Computed values

Calculations on O on N's site next to O on N's site in h-BN (P63/mmc) (at the measured lattice, charge +1, spin 1/2, about Cs symmetry, nucleus: B with 1 N at 1.46 Å and 2 O at 1.56 Å, with the most spin) with HSE06 hybrid DFT (remark: in a test radical the isotropic part was over 25% off the all-electron value) yield an isotropic component of the boron-11 hyperfine interaction of 526 MHz and a ¹¹B anisotropic hyperfine constant b (A∥ = a + 2b) of 38.6 MHz.

With RPBE//r2SCAN+rVV10, we obtain for the removal of one surface atom as SiCl2(g) on Cl-passivated Si0.5Ge0.5(100)-2×1 (1 Cl/dimer atom) at an added O coverage of 6.5 atoms nm⁻² (1.23 nm² cell) (remark: not checked against measurements; a rebuilt layer, which a real surface needn't reach; an upper bound; one random arrangement of the alloy) an energy required for removal at the least strongly held site found, any ligands being taken from the surface of 2.08 eV.